orthorhombic InGaPSb (Pmm2), neutral P-on-Sb antisite defect, 32-atom cell, chemical potentials of the pure elements / r2SCAN meta-GGA / defect formation energy -0.5 eV
YSeH (P-6m2), neutral Y vacancy, 24-atom cell, from the pure elements / DFT (PBE) / defect formation energy 8.8 eV
cubic BaSrNb<sub>2</sub>O<sub>6</sub> (Fm-3m), neutral O self-interstitial, 30-atom cell, chemical potentials of the pure elements / DFT (PBE) (remark: doubtful: it includes the strain energy of another functional's geometry) / defect formation energy -1.3 eV
trigonal Zn<sub>6</sub>SSe<sub>5</sub> (P3m1), neutral Se vacancy (site 2 of 5), 36-atom cell, chemical potentials of the pure elements / PET-OMAD-S (machine-learned potential) / defect formation energy 3.5 eV
rhombohedral ScGaAl<sub>2</sub>O<sub>6</sub> (R3), neutral Al self-interstitial, 40-atom cell, chemical potentials of the pure elements / DFT (PBE) / defect formation energy 4.0 eV
cubic indium mononitride, neutral N vacancy, in the nitrogen-rich limit, using a cell of 32 atoms / DFT (PBE) (remark: doubtful: it includes the strain energy of another functional's geometry) / defect formation energy 1.4 eV
molybdenum, neutral single vacancy, 32-atom cell, chemical potentials of the pure elements / r2SCAN+D3(BJ)-ATM (remark: doubtful) / defect formation energy 3.1 eV [experimental value: Mo (Im-3m): vacancy formation energy = 2.9 eV (quenching)]
trigonal TiMoS<sub>3</sub>Se (P3m1), neutral Se-on-S antisite defect (site 1 of 6), 36-atom cell, chemical potentials of the pure elements / PET-OMAD-S (machine-learned potential) (remark: doubtful: it includes the strain energy of another functional's geometry) / defect formation energy 0.4 eV
Mg2Cd3Hg3Se8 (P222), neutral Se interstitial, 32-atom cell, from the pure elements / DFT (PBE) / defect formation energy 1.2 eV
orthorhombic ditantalum pentoxide (Cmmm), neutral O vacancy (site 2 of 3), in the tantalum-rich limit, using a cell of 28 atoms / vdW-DF-C09 / defect formation energy 2.0 eV
rhombohedral MgZnSe<sub>2</sub> (R3m), neutral Zn self-interstitial, 28-atom cell, chemical potentials of the pure elements / SevenNet-l3i5 (machine-learned potential) / defect formation energy 1.7 eV
LiNbO3-type ScFeO<sub>3</sub> (R3c), neutral Fe vacancy, 40-atom cell, chemical potentials of the pure elements / DFT (PBE) / defect formation energy 2.9 eV